Within HSE06, a complex of a phosphorus dopant on a silicon site and a nitrogen vacancy (P<sub>Si</sub>–V<sub>N</sub>) in beta-Si<sub>3</sub>N<sub>4</sub> (space group P6<sub>3</sub>/m) (charge -3, spin 1/2, on the N site with 3 Si at a mean 1.74 Å, about Cs symmetry, nucleus: P with 2 Si at 2.16 Å, part of the defect and with the most spin) (remark: its atoms moved far from the named sites; the isotropic part lacks core polarization) is found to have a ³¹P isotropic hyperfine interaction a<sub>iso</sub> of 1093 MHz and a dipolar ³¹P hyperfine coupling T (A∥ = A<sub>iso</sub> + 2T) of 196 MHz.

An O atom (bonded to 3 In and 1 Zn; 3.54 Å from the defect) at interstitial H (charge -1; as a hydroxyl; nearest metals In at 2.6 Å, In at 2.6 Å, Zn at 2.7 Å, In at 2.7 Å and In at 2.9 Å) in amorphous InZnO_x (In/Zn = 1/1) was studied in HSE06 on r2SCAN geometries (remark: such values missed their lab check; a learned potential made the glass; it may ionize in a larger cell; metals trap two of the electrons, and in HSE06 such forms are almost never as stable as charge +1), where its C_Q (e²qQ/h) of ¹⁷O equals 4.40 MHz.